F5 I1 Pb3 (P-6m2) by DFT-r2SCAN -> crystallographic density D_x 7.40 g/cm3, E_compound − E_competing phases 94 meV atom⁻¹, energy of cohesion 3.74 eV per atom
Ge1 O5 Sb2 (Cmc2_1) by DFT-r2SCAN -> crystallographic density D_x 5.73 g/cm3, E_compound − E_competing phases 56 meV atom⁻¹, energy of cohesion 4.40 eV per atom
Li5Ir2GaSi2 (R-3m) by DFT-r2SCAN -> crystallographic density D_x 6.18 g/cm3, E_compound − E_competing phases 38 meV atom⁻¹, electronic density of states at the Fermi level N(E_F) 0.17 per eV per atom
As2 Be1 K2 Rb2 (R-3m) by DFT-r2SCAN -> crystallographic density D_x 2.66 g/cm3, E_compound − E_competing phases 7 meV atom⁻¹, energy of cohesion 2.36 eV per atom
Cl1 Sc1 Te1 (Cmcm) by vdW-DF3-opt2 -> crystallographic density D_x 4.24 g/cm3, E_compound − E_competing phases 36 meV atom⁻¹
Na2PdCl4 (disodium tetrachloropalladate) (C2/m) by r2SCAN+rVV10 -> crystallographic density D_x 3.00 g/cm3, E_compound − E_competing phases 23 meV atom⁻¹, energy of cohesion 3.22 eV per atom
Rh1 Ru1 Sb2 (Pmc2_1) by r2SCAN+rVV10 -> crystallographic density D_x 10.16 g/cm3, E_compound − E_competing phases -13 meV atom⁻¹, energy of cohesion 4.92 eV per atom, electronic density of states at the Fermi level N(E_F) 0.21 per eV per atom
orthorhombic yttrium indate by DFT-r2SCAN -> crystallographic density D_x 6.47 g/cm3, E_compound − E_competing phases 44 meV atom⁻¹, energy of cohesion 5.83 eV per atom
Na2Pb2O3 (R3c) by DFT-r2SCAN -> crystallographic density D_x 6.38 g/cm3, energy of cohesion 3.65 eV per atom
Cd1 Ga1 In1 Se4 (I-4) by DFT-r2SCAN -> crystallographic density D_x 5.30 g/cm3, energy of cohesion 3.08 eV per atom
2H-molybdenum(IV) telluride by r2SCAN+rVV10 -> crystallographic density D_x 7.57 g/cm3, E_compound − E_competing phases -79 meV atom⁻¹, energy of cohesion 3.98 eV per atom; vs experiment: density 7.7 g/cm³, cohesive energy 4.05 eV per atom (heats of formation)
Be3 Nb1 Si3 Zr3 (Amm2) by DFT-r2SCAN -> crystallographic density D_x 5.30 g/cm3, E_compound − E_competing phases 18 meV atom⁻¹, energy of cohesion 5.61 eV per atom, electronic density of states at the Fermi level N(E_F) 0.27 per eV per atom
Li1 Pb1 Y1 (P6_3mc), NSP calculation by DFT-r2SCAN -> crystallographic density D_x 7.01 g/cm3, electronic density of states at the Fermi level N(E_F) 0.168 per eV per atom
Ca1 Tl2 (P6_3/mmc) by DFT-r2SCAN -> crystallographic density D_x 8.59 g/cm3, E_compound − E_competing phases -3 meV atom⁻¹, energy of cohesion 2.45 eV per atom, electronic density of states at the Fermi level N(E_F) 0.24 per eV per atom
Na2O (sodium monoxide) (P6_3mc) by DFT-r2SCAN -> crystallographic density D_x 2.48 g/cm3, energy of cohesion 2.97 eV per atom; vs experiment: Na2O (Fm-3m): density 2.395 g/cm³, cohesive energy 3.03 eV per atom (heats of formation)
Ti2Cu2SiP (Pmc21) by DFT-r2SCAN -> crystallographic density D_x 5.86 g/cm3, E_compound − E_competing phases 37 meV atom⁻¹, energy of cohesion 4.89 eV per atom, electronic density of states at the Fermi level N(E_F) 0.49 per eV per atom
Mo1 S2 Ti1 (P-6m2) by DFT-r2SCAN -> crystallographic density D_x 5.93 g/cm3, E_compound − E_competing phases 259 meV atom⁻¹, energy of cohesion 5.01 eV per atom, electronic density of states at the Fermi level N(E_F) 0.69 per eV per atom
Au1 H2 Li1 O2 (Pccm) by r2SCAN+D4 -> crystallographic density D_x 6.07 g/cm3, E_compound − E_competing phases 82 meV atom⁻¹
ZrAs (Fm-3m) by DFT-PBE -> crystallographic density D_x 6.75 g/cm3, E_compound − E_competing phases 68 meV atom⁻¹, energy of cohesion 5.68 eV per atom, electronic density of states at the Fermi level N(E_F) 0.53 per eV per atom
B2 Si1 Tc5 (I4/mcm) by DFT-PBEsol -> crystallographic density D_x 9.59 g/cm3, electronic density of states at the Fermi level N(E_F) 0.99 per eV per atom
Na1 Sb1 Te2 (R-3m) by r2SCAN+rVV10 -> crystallographic density D_x 5.36 g/cm3, E_compound − E_competing phases -30 meV atom⁻¹, energy of cohesion 2.77 eV per atom; vs experiment: Na1 Sb1 Te2 (cubic, Fm-3m): density 5.24 g/cm³ (calculated from lattice parameters; quenched, metastable)
LiCuH3 (Pm-3m) by DFT-r2SCAN -> crystallographic density D_x 3.28 g/cm3, energy of cohesion 2.59 eV per atom, electronic density of states at the Fermi level N(E_F) 0.10 per eV per atom
Na1 O6 Rb1 Ta2 (Amm2) by DFT-r2SCAN -> crystallographic density D_x 7.39 g/cm3, E_compound − E_competing phases 23 meV atom⁻¹, energy of cohesion 6.33 eV per atom
Na2O2 (disodium peroxide) (P4/mbm) by r2SCAN+rVV10 -> crystallographic density D_x 2.48 g/cm3, E_compound − E_competing phases 65 meV atom⁻¹, energy of cohesion 3.16 eV per atom; vs experiment: Na2O2 (hexagonal, P-62m): density 2.6 g/cm³
H2 Nb1 P2 Ti2 (R-3m) by DFT-r2SCAN -> crystallographic density D_x 4.97 g/cm3, energy of cohesion 4.76 eV per atom, electronic density of states at the Fermi level N(E_F) 0.659 per eV per atom
Li1 N3 Ti1 (C2/m) by r2SCAN+D4 -> crystallographic density D_x 3.38 g/cm3
Rb2 Te4 Zn1 (Cmcm) by r2SCAN+rVV10 -> crystallographic density D_x 4.95 g/cm3, energy of cohesion 2.62 eV per atom
NbSiSb (P4/nmm) by vdW-DF-cx -> crystallographic density D_x 7.44 g/cm3, E_compound − E_competing phases -31 meV atom⁻¹, electronic density of states at the Fermi level N(E_F) 0.17 per eV per atom
TlBS2 (R-3c) by r2SCAN+rVV10 -> crystallographic density D_x 4.84 g/cm3, E_compound − E_competing phases 25 meV atom⁻¹, energy of cohesion 4.23 eV per atom
Nb1 O2 Ti1 (R-3m) by DFT-r2SCAN -> crystallographic density D_x 6.08 g/cm3, E_compound − E_competing phases 54 meV atom⁻¹, energy of cohesion 6.68 eV per atom, electronic density of states at the Fermi level N(E_F) 0.43 per eV per atom
F5 O2 Rb1 Ti2 (Pmmm) by DFT-r2SCAN -> crystallographic density D_x 3.43 g/cm3, energy of cohesion 5.44 eV per atom
KGaS2 (potassium gallium disulfide) (I-42d) by DFT-PBE -> crystallographic density D_x 2.73 g/cm3, E_compound − E_competing phases 45 meV atom⁻¹, energy of cohesion 3.42 eV per atom